Calculated properties

Calculations on Ni₆SnSe₂ in No. 107 with r2SCAN yield a states at the Fermi level per eV per atom of its element (Ni 3d) of 0.56, a states at the Fermi level per eV per atom of its element (Sn 5s) of 0.017, a states at the Fermi level per eV per atom of its element (Sn 5p) of 0.21 and a states at the Fermi level per eV per atom of its element (Se 4p) of 0.34. With r2SCAN, we obtain for Y₂Cu₂Au in No. 127 a states at the Fermi level per eV per atom of its element (Y 4d) of 1.22, a states at the Fermi level per eV per atom of its element (Cu 3d) of 0.079 and a states at the Fermi level per eV per atom of its element (Au 5d) of 0.057. With r2SCAN, we obtain for ScRu₆As₄ in No. 187 a states at the Fermi level per eV per atom of its element (Sc 3d) of 0.34, a states at the Fermi level per eV per atom of its element (Ru 4d) of 0.58, a states at the Fermi level per eV per atom of its element (As 4s) of 0.040 and a states at the Fermi level per eV per atom of its element (As 4p) of 0.14. Calculations on BaCuS₂ in No. 129 with r2SCAN yield a states at the Fermi level per eV per atom of its element (Ba 5d) of 0.044, a states at the Fermi level per eV per atom of its element (Cu 3d) of 0.52 and a states at the Fermi level per eV per atom of its element (S 3p) of 0.52. Calculations on Ga7Sn in Fm-3m with r2SCAN yield a states at the Fermi level per eV per atom of its element (Ga 4s) of 0.13, a states at the Fermi level per eV per atom of its element (Ga 4p) of 0.26, a states at the Fermi level per eV per atom of its element (Sn 5s) of 0.10 and a states at the Fermi level per eV per atom of its element (Sn 5p) of 0.32. Calculations on NiRh₂Zn₈ in No. 71 with r2SCAN yield a states at the Fermi level per eV per atom of its element (Ni 3d) of 0.46, a states at the Fermi level per eV per atom of its element (Rh 4d) of 0.44 and a states at the Fermi level per eV per atom of its element (Zn 3d) of 0.008. With r2SCAN+U+rVV10, we obtain for Cr(SO₄)₂Cl in No. 12 a states at the Fermi level per eV per atom of its element (Cr 3d) of 0.80, a states at the Fermi level per eV per atom of its element (S 3p) of 0.008, a states at the Fermi level per eV per atom of its element (Cl 3p) of 1.67 and a states at the Fermi level per eV per atom of its element (O 2p) of 0.22. With r2SCAN, we obtain for Zr₂Be₁₇ in No. 166 a states at the Fermi level per eV per atom of its element (Zr 4d) of 0.47.